First-principles data

Formula & Symmetry & Case & Functional & Result \\
\hline
orthorhombic Hf2ZrNbN4 & Pmmm, #47 & - & r²SCAN & D(E) averaged from about 0.2 eV below to about 0.2 eV above E_F 0.331 states/eV per atom \\
GaAlP2 & R3m & +1.5% biaxial strain in the (0001) plane, other dimensions held & r²SCAN & lowest optical-branch frequency at the BZ center (negative for an imaginary mode) 99.81 cm-1 \\
orthorhombic In3GaP3As & Amm2, #38 & (001) in-plane biaxial strain of +1% & SevenNet-0 (machine-learned potential) & total energy per atom referenced to zero strain 1.361 meV per atom; average in-plane stress (σ_xx + σ_yy)/2 (tensile > 0) 0.837 GPa \\
hexagonal Ta2Zr2MoP5 & P-6m2, #187 & - & AM05 & formation enthalpy -1.02 eV/atom \\